First-principles data

We ran DFT-r2SCAN on the dilute limit of Dy doping in A15 W and found that its E_sol(Dy_W) is 2.50 eV, its E_sol(Dy_W) at the solubility limit is 2.50 eV and its relaxation volume of Dy on the W site is 6.7 Å^3.